Calculated properties

an isolated pair of neutral Ni and I atoms, lowest electronic state found, head-on collision, by centre-of-mass energy; scalar-relativistic Hartree-Fock (remark: not checked against measurements); r_min(E = 1000 eV): 0.630 Å; r_min(E = 3000 eV): 0.4534 Å
AlN(10-10), with one OH on each top Al and one H on each top N, after adsorbing 2.2 HF per nm², removal of one surface atom as NH3(g), 0.93 nm² cell; r²SCAN+rVV10 (remark: not checked against measurements; a rebuilt layer, which a real surface needn't reach; an upper bound; the starting surface has a lower form); ΔE_removal at the most favorable site found, with any ligands drawn from the surface: 0.37 eV